Zr3N4 (R-3m), P substituting for N (3-fold site), 1 in 28; r2SCAN; cell length a: 3.459 Å; c: 25.61 Å; average bond length at the dopant site (3 nearest neighbors): 2.574 Å; volume change per atom: 2.562 %